At the RPBE//r2SCAN+rVV10 level, the reaction Hf* + Hacac(g) → Hf(acac)* + H* (on O) at a top Hf atom (originally bonded to 5 O) on bare amorphous HfO2 surface (A = 1.19 nm² per surface cell) (remark: not checked against measurements; one patch of a glass that a learned potential made) shows an energy change on ligand uptake of -1.45 eV.